Simulation summary

According to rev-vdW-DF2, the reaction Ir(EtCp)(cod)* → Ir(EtCp)* + cod* on Ir(211) (cod: 1,5-cyclooctadiene) (remark: the barrier may be far too high, as the path may not begin at the reactant's lowest pose; the saddle is mainly another motion than the bond's breaking) has a stretched Ir-C bond length in the TS geometry (bond breaking) of 2.23 Å, an imaginary frequency of the transition state (magnitude, rigid slab) of 149 cm^-1, a q_ads(TS), net Bader charge of 0.44 e and a ZPVE correction to the forward barrier height of -0.01 eV.
At the rev-vdW-DF2 level, the reaction Ir(cod)* → Ir* + cod* on Al/Ir-terminated IrAl(110) (cod: 1,5-cyclooctadiene) (remark: a much lower path may exist; DFT didn't follow the whole path) shows a stretched Ir-C bond length in the TS geometry (bond breaking) of 2.94 Å, an imaginary frequency of the transition state (magnitude, rigid slab) of 63 cm^-1, a q_ads(TS), net Bader charge of -1.22 e and a ZPVE correction to the forward barrier height of -0.09 eV.
According to rev-vdW-DF2, the reaction IrCp(CO)2* → Ir(CO)2* + (Cp)* on Si-terminated IrSi(011) (axes b < a < c) has a stretched Ir-C bond length in the TS geometry (bond breaking) of 2.60 Å, an imaginary frequency of the transition state (magnitude, rigid slab) of 147 cm^-1, a q_ads(TS), net Bader charge of -1.15 e and a ZPVE correction to the forward barrier height of -0.05 eV.